First-principles data

At the WC level, BaAgO2 in P4/mmm shows a density of states N(E) averaged over approximately EF ± 0.4 eV of 0.245 states/eV per atom.
According to DFT (PBEsol), a Bi substitutional on Ti (BiTi) in titanium sulfide TiS3 in P2_1/m, monoclinic (1 in 8) (remark: doubtful) has a total magnetic moment per cell of 0.330 μB and a max. atomic spin moment ms of 0.022 μB.
According to DFT (PBEsol), a neutral Ta vacancy in Sr3Ta4O12 in Im-3 (38-atom cell) has a density of states N(E) averaged over approximately EF ± 0.4 eV of 0.182 states/eV per atom.
At the DFT (PBEsol) level, Ag2Cd4Tl2S7Cl in P1 (middle pair) shows a computed highest occupied to lowest unoccupied eigenvalue gap of 0.432 eV.
According to RPA@r2SCAN, Al3 Ge1 Mn3 Si2 in Fmm2, orthorhombic has a ΔHf of -0.30 eV atom⁻¹.
At the PET-OMat-S (machine-learned potential) level, the (100) surface of SrRhNiGa2 in I-4m2 (8.2 Å film) shows a surface formation energy of 1.00 J m-2.
At the r2SCAN meta-GGA level, the cesium manganese bismuth chloride CsMnBiCl6 in P312, trigonal shows a max. atomic spin moment ms of 4.511 μB.
At the vdW-DF3-opt1 level, the (110) surface of W-Ru-Zn compound WRu2Zn in P4/mmm, tetragonal (8.6 Å film) shows a workfunction of 5.12 eV.
According to r2SCAN meta-GGA, the (110) surface of Nb5Mo4Ru in P4/mmm (9.0 Å film) has a density of states N(E) averaged over approximately EF ± 0.2 eV of 0.790 states/eV per atom.
According to HISS, the Sc-Pd-Au compound Sc2PdAu in P4/mmm, tetragonal has a mean Fermi speed of 7.619 10⁵ m/s.
At the r2SCAN meta-GGA level, Pb2Sn8SeSTe8 in Cmmm shows a computed electronic band gap of 0.00 eV.
At the DFT (PBEsol) level, the barium tantalum niobium oxide BaTaNb3O6 in I4/mmm, tetragonal shows a computed electronic band gap of 0.00 eV.
According to r2SCAN+D3(BJ)-ATM, ordered Sc0.2In0.6Ga0.2N in Imm2, orthorhombic has a ΔHf of -0.55 eV atom⁻¹.
According to r2SCAN meta-GGA, a neutral La vacancy defect (VLa) in lanthanum germanide La4Ge3 in I-43d, cubic (28-atom cell) (remark: doubtful) has a density of states N(E) averaged over approximately EF ± 0.4 eV of 0.640 states/eV per atom.
According to r2SCAN meta-GGA, a neutral Mo vacancy defect (VMo) in Mo-Ir-Al compound MoIr5Al4 in P4/mmm, tetragonal (40-atom cell, from the pure elements) has a formation energy E_f of 3.06 eV.
According to r2SCAN+D3(BJ)-ATM, an Al substitutional on Zn (AlZn) in O5 Si1 Ti1 Zn1 in Cc, monoclinic (1 in 4) has a total magnetic moment per cell of 1 μB and a max. atomic spin moment ms of 0.425 μB.